Calculated properties

Calculations on an ordered monolayer of the phosphonic acid C2H7O3P (R-PO(OH)2 → RPO3H* + ½ H2, R = ethyl) on pristine Ir(111) (5.24 molecules per nm², 1 per cell) with rev-vdW-DF2 (remark: not checked against measurements) yield a Φ_bare of 5.79 eV.
With harmonic transition-state theory on RPBE//rev-vdW-DF2, we obtain for SiH2Cl2* → SiHCl2* + H* on Si-terminated NiSi2(111) with 15.6 Si/nm² preadsorbed (1.15 nm² cell) (remark: the reactant is unbound in this method, so this means little) a log10(kf/s⁻¹) at 200 °C of 2.8, a log10(kf/s⁻¹) at 300 °C of 4.5 and a log10(kf/s⁻¹) at 400 °C of 5.6.
Calculations on an O atom (bonded to 4 In; to 3 In without the defect; 3.92 Å from the defect) at an O vacancy holding one H (charge +1; as H on metal; the missing O was bonded to 3 In; nearest metals In at 2.1 Å, In at 2.2 Å, In at 2.9 Å, In at 3.7 Å and In at 3.7 Å) in amorphous phase of In-Ga-Zn-O with 4:1:1 cation stoichiometry with r2SCAN meta-GGA (remark: not checked against measurements; a learned potential made the glass; without the cell's charged background, about 0.2 eV higher per unit of positive charge; with the core hole its sign may differ) yield an initial-state ΔBE(O 1s) vs. the O mean in the defect-free film of 0.01 eV and an initial-state O 1s core-level binding energy shift relative to the same atom in the defect-free structure of 0.28 eV.
Calculations on the Mg–N complex (Mg_Hf–N_O) in ordered Hf0.5Zr0.5O2 [#7] (polar orthorhombic phase, Hf and Zr in alternate (001) planes, charge +2, spin 1/2, on the O site with 2 Hf and 1 Zr at a mean 2.11 Å, about C1 symmetry, nucleus: N with 2 O at 1.34 to 1.36 Å, 1 Mg at 2.30 Å and 1 Hf at 2.31 Å, part of the defect and with the most spin) with HSE06 hybrid DFT yield a p contribution to the site's PAW-sphere spin magnetisation of 0.433 electrons.
With GGA-PBEsol, we obtain for Ti36Si24C40 in the amorphous state (melt-quenched) (remark: some light atoms bonded to each other; not fully relaxed; a learned potential made the glass) a min. Si–Si NN distance of 2.29 angstrom, a d_min(Si–Ti) of 2.42 angstrom, a d_min(Si–C) of 1.79 angstrom, a min. Ti–Ti NN distance of 2.70 angstrom, a d_min(Ti–C) of 1.95 angstrom and a min. C–C NN distance of 1.35 angstrom.
Calculations on a Pd interstitial (Pd_i) in α-TeO2 with r2SCAN with HSE06 band edges (remark: a lower state may be missing; such peaks were too low in GaN) yield a luminescence band maximum for radiative capture of a hole by the defect with charge 0 of 1.05 eV.
With rev-vdW-DF2, we obtain for clean c-TaN(100) substrate, distorted, after BH3 adsorption (coverage 0.65 per nm², intact) (remark: the same calculation in r2SCAN+rVV10 missed its lab check; the thin slab distorts; the surface is metastable, as it has a lower form) an Ead referenced to 0.5 B2H6 of -1.54 eV.
Calculations on the Si-C bond-breaking step in wet etching of low-k SiCOH (modeled by the Si(CH3)(OH)2-CH3 cluster) by HF in water (3 further explicit waters, etchant at 1 mol/L, dissociative path) with ωB97M-V/SMD//B3LYP-D4 (remark: this method missed its lab check; the change with temperature is unreliable) yield an activation free energy at 80 °C (largest rise from the reactants or any earlier minimum) of 176.4 kJ mol⁻¹ and a log10 of the per-bond transition state theory rate in s⁻¹ at 80 °C in 1 M etchant of -13.2.
Calculations on the reaction Ru(Me-amd)2(CO)2* → Ru(Me-amd)2(CO)* + CO* on Ru(10-15) precovered with 10.6 B per nm² (1.69 nm² cell, Me-amd: N,N'-dimethylacetamidinate) with RPBE//rev-vdW-DF2 (remark: the barrier may be far too high, as the path may not begin at the reactant's lowest pose; the saddle has no imaginary mode on a rigid slab; the surface itself rearranges; the search may have missed a lower arrangement of the layer; it binds differently on the clean surface) yield a coverage-induced shift of the transition-state energy from its clean-surface value, both relative to the gas phase of 1.14 eV.
With rev-vdW-DF2, we obtain for Cl diffusion along the coincidence interface of Cu(111) with two sheets of graphene (matched at 12:13 surface cells, rotated by 16.1°, graphene strained by -1.5% and -1.5%) (remark: the same calculation in r2SCAN missed its lab check; an idealized interface) an excess energy of Cl on a substitutional site over the most favorable Cl configuration there of 0.00 eV, a relative energy of the substitutional Cl–vacancy pair on Cu sites, referenced to the most stable Cl state there of 0.30 eV and an energy of the Cl interstitial/interstitialcy relative to the lowest-energy Cl configuration there of 0.34 eV.
With r2SCAN ΔSCF, we obtain for a Ga atom (with a share of the trapped electrons; neighbours O at 1.89, 1.90 and 1.94 Å; nearest metal In at 2.66 Å; 1.97 Å from the defect) at an O vacancy holding one H (charge -1; as H on metal; the missing O was bonded to 1 In and 2 Ga; nearest metals Ga at 2.0 Å, Ga at 2.2 Å, In at 2.3 Å, In at 2.8 Å and In at 3.5 Å) in In-Ga-O in the amorphous phase (In:Ga at. ratio 1:1) (remark: not checked against measurements; a learned potential made the glass; metals trap two of the electrons, and in HSE06 such forms are almost never as stable as charge +1; includes a lasting rearrangement of the glass; without the cell's charged background, about 0.2 eV higher per unit of positive charge) a core-electron binding energy shift ΔCEBE of Ga 2p from the Ga mean in the defect-free film of -0.55 eV.
Calculations on a Ga atom (with a share of the trapped electrons; neighbours O at 1.91, 1.94 and 1.94 Å; nearest metal Ga at 2.44 Å; 1.54 Å from the defect) at an O vacancy holding one H (charge -1; as H on metal; the missing O was bonded to 2 Ga and 1 Zn; nearest metals Ga at 1.5 Å, Ga at 1.7 Å, Zn at 2.1 Å, Zn at 3.2 Å and Zn at 3.4 Å) in amorphous In-Ga-Zn oxide (In:Ga:Zn = 1:1:2) with LAK ΔSCF on r2SCAN geometries (remark: not checked against measurements; a learned potential made the glass; metals trap two of the electrons, and in HSE06 such forms are almost never as stable as charge +1; without the cell's charged background, about 0.2 eV higher per unit of positive charge) yield a core-electron binding energy shift ΔCEBE of Ga 2p from the Ga mean in the defect-free film of -0.50 eV.
With PBE0-D3(BJ)//ωB97X-D3(BJ), we obtain for the gas-phase dissociative ionization e⁻ + Fe(cod) → Fe + cod⁺ + 2 e⁻ (cod: 1,5-cyclooctadiene) (remark: not checked against measurements) a minimum energy thermochemically required for the reaction at 0 K of 9.42 eV.
Calculations on the gas-phase ligand exchange NbH3Cp2 + AlCl3 → NbH3CpCl + AlCpCl2 with PBE0-D3(BJ)//ωB97X-D3(BJ) (remark: not checked against measurements) yield a ΔH of reaction at 298 K of 129.0 kJ mol⁻¹.
With ωB97M-V//ωB97X-D3(BJ), we obtain for gaseous Se(NH2)(NHtBu) (name: amido(tert-butylamido)selenium) (remark: not checked against measurements; the ion is at best metastable) an adiabatic ionisation energy of 7.41 eV, an EA_adiab of -0.20 eV and a first VDE of the corresponding monoanion of 1.49 eV.
With GGA-PBEsol, we obtain for wurtzite AlN with 8.33% Sb on the cation sublattice (stress-free, one quasi-random Al44Sb4N48 cell, uniform polarization reversal through the layered hexagonal structure) (remark: not checked against measurements; an electronic state is unsure) an energy of the switched state relative to the initial state, with the dopant sites unchanged of -0.7 meV per formula unit.
Calculations on the gas-phase oxygen transfer IrH(PF3)3 + N2O → IrH(O)(PF3)3 + N2 with PW6B95-D3(BJ)//ωB97X-D3(BJ) (remark: the same calculation in ωB97M-V missed its lab check on activation energies; strong spin-orbit coupling is left out; a far lower saddle may exist) yield an enthalpy of the transition state at 298 K relative to the separated reactants for step 1 of 2 on the triplet pathway of 231.4 kJ mol⁻¹.
Calculations on Pd on Ga's site in GaAlSb2 [P-4m2] (an ordered alloy) with DD-RSH-CAM (remark: this charge state isn't settled) yield a nearest-neighbour Pd–Sb distance, charge state +1 of 2.56 angstrom and a displacement of Pd from the lattice site in charge state +1 of 0.17 angstrom.
With ωB97X-D3(BJ), we obtain for the reactant complex of the gas-phase protolysis Ta(N(CH3)2)5 + CH3OH → Ta(N(CH3)2)4(CH3O) + HN(CH3)2 (singlet) a Ta–N distance (bond broken in the reaction) of 2.07 angstrom, a tantalum-nitrogen bond order from Mayer analysis for the bond that the reaction breaks of 0.99, a H–O distance (bond broken in the reaction) of 0.96 angstrom, a hydrogen-oxygen bond order from Mayer analysis for the bond that the reaction breaks of 0.92, a d(Ta–O) for the bond formed by the reaction of 2.43 angstrom and a Mayer bond order of the Ta–O bond formed in the reaction of 0.30.
With HISS, we obtain for Cd-site Re (Re_Cd) in sphalerite-type CdTe (net spin 0 μB at charge +1 and 1 μB at charge 0, in a metastable form at charge 0) (remark: a lower electronic state was found; such values missed their lab check) an emission FWHM at 0 K for electron capture in charge state +1 of 0.13 eV and an emission bandwidth at 0 K for hole capture by a center of charge 0 of 0.13 eV.
Calculations on an isolated 1.13 nm thick (112) slab of NbAs [#109] (10 atomic layers, unlike faces with the top one Nb-terminated, with 3.2 H atoms/nm² adsorbed in an ordered layer on the top face, 300 K, current along [1-10]) with RPBE on rescaled r2SCAN geometries (remark: not checked against measurements; functionals differ widely on its moments; a lower magnetic state may have been missed) yield a width-normalised ballistic conductance for a chemical potential shift of -0.2 eV of 1.76 G₀/nm, a width-normalised ballistic conductance for a chemical potential shift of -0.1 eV of 2.04 G₀/nm, a width-normalised ballistic conductance for a chemical potential shift of +0.1 eV of 2.13 G₀/nm and a width-normalised ballistic conductance for a chemical potential shift of +0.2 eV of 2.81 G₀/nm.
Calculations on a Cl atom (bonded to 3 Co of the surface) of the adsorbed product of the step SiCl4 → SiCl3* + Cl* on pristine Co(0001) (coverage 1.19 per nm²) with PBEsol ΔSCF on r2SCAN+rVV10 geometries (remark: its lab check passed, but had no case like this; the product may have lower forms) yield a Cl 2p3/2 BE (vs. EF, one-point calibration to experiment) of 198.68 eV.
Calculations on interstitial F in ZrSiO4 [I41/amd] (in the growth that favours it most, with chemical potentials relative to the elements of -2.75 eV for F) with r2SCAN with HSE06 band edges (remark: a lower state may be missing; the guest may have taken a host atom's site; not checked against measurements) yield a defect formation energy ΔHD,q (q = +1, EF = EV) of 1.86 eV.
With ωB97M-V//r2SCAN+rVV10, we obtain for the reaction Ge* + Hacac(g) → Ge(acac)* + H* (on O) at a top Ge atom (originally bonded to 5 O) on uncovered (110) surface of GeO2 in the rutile structure (1.43 nm² cell) (remark: not checked against measurements; sensitive to the slab's thickness) an energy of reaction for ligand uptake of -2.87 eV.
With transition-state theory on r2SCAN+rVV10, we obtain for one HF molecule in amorphous GeSe2 (at one cell's bottleneck, centred 2.47 Å from the nearest atom of the undisturbed glass, closest contact H to Se 2.36 Å) (remark: not checked against measurements; a learned potential made the glass; may hold only below about 10^4 Pa; what the saddle joins is unconfirmed; the top is approximate, as no saddle converged; uncertain by an order of magnitude or more; a real film may be far more permeable) a base-10 logarithm of the gas permeability of that cell in mol/(m·s·Pa) at 25 °C in the dilute limit of -14.2.
Calculations on SiHCl3 adsorbed on bare Ti(0001) (coverage 0.84 per nm², reacted: split into SiH (on Ti) and 3 × Cl (on Ti), 3 Si-Cl bonds opened) with r2SCAN+rVV10 (remark: this method missed its lab check; the slab's magnetism is unchecked; the slab's magnetism is probably much exaggerated; other products may be lower) yield an energy change on reactive adsorption of the gas-phase molecule (negative if exothermic) of -7.23 eV.
With r2SCAN+rVV10 on rev-vdW-DF2 geometries, we obtain for an ordered monolayer of the carboxylic acid C7H6O2 (R-COOH → RCOO* + H*, R = phenyl, H* on a surface anion) on bare hexagonal La2O3(0001) (3.74 molecules per nm², 2 per cell) (remark: this kind of calculation missed its lab check; such changes were mostly too negative; includes a rearrangement of the surface) a ΔΦ (vacuum level shift, no band bending) of -1.24 eV.
With HSE06 hybrid DFT, we obtain for interstitial C near the interface of Al2O3 on 4H-SiC(0001) (4.0 Å into the amorphous Al2O3 from interface 2, the C face, (000-1), of 4H-SiC against Al2O3, bonded to 1 Al + 2 O at charge +2, bonded to 5 Al at charge -4) (remark: one site in one model; its depth differs with its charge) a M_tot (spin) for charge state -1 of 1 Bohr magnetons, a shortest interatomic distance from the C atom to a bonded neighbour, O, charge state -1 of 1.402 angstrom, an IAO partial charge on C (charge state -1) of -0.50 e and a max. Hirshfeld spin per atom (C, q = -1) of 0.59 Bohr magnetons.
Calculations on an O atom (bonded to 1 In and 3 Zn at 1.96 to 2.28 Å) in amorphous In-Zn oxide (In:Zn = 1:2) (defect-free, quenched sample 6) with r2SCAN meta-GGA (remark: such values missed their lab check; a learned potential made the glass) yield a ¹⁷O NMR quadrupolar coupling parameter C_Q of -1.29 MHz and an EFG tensor asymmetry of 0.81.
With RPBE//r2SCAN+rVV10, we obtain for the etch step *InCl + HCl(g) → *InCl-Cl + H (on 1 O) (HCl splitting its H-Cl bond; once the site has reacted with 1 HCl) on bixbyite-structured In2O3 (111) surface without adsorbates (1.78 nm² cell) (remark: not checked against measurements; other bonds change too; the product isn't quite the equation's) a relative energy of the product (separated reactants = 0) of -0.55 eV.
With optB86b-vdW on r2SCAN geometries, we obtain for Mo-site Y (Y_Mo) in Mo3Al [#223] (remark: not checked against measurements) a solution energy of Y relative to bulk Y and bulk Mo of 1.89 eV.
With r2SCAN-D4/SMD//B3LYP-D4, we obtain for the aqueous reaction of HF2⁻ and NH4⁺ with Si(NH2)F2-N(SiH3)2 (a model cluster for Si3N4) that breaks the Si–N bond (3 further explicit waters, etchant at 1 mol/L, its parts already together, associative path) (remark: this method missed its lab check) a ΔG of the reactant complex vs. separated reactants (25 °C) of 28.0 kJ mol⁻¹, a Gibbs free energy of the first intermediate (adduct) relative to the separated reactants at 25 °C of -6.3 kJ mol⁻¹, a Gibbs free energy of the second transition state (H transfer) relative to the separated reactants at 25 °C of -12.1 kJ mol⁻¹, a ΔG of the second intermediate vs. separated reactants (adduct, 25 °C) of -32.9 kJ mol⁻¹, a Gibbs free energy of TS3 (Si-F bond formation) relative to the separated reactants at 25 °C of -21.3 kJ mol⁻¹ and an Int3 adduct free energy vs. free reactants (25 °C) of -77.4 kJ mol⁻¹.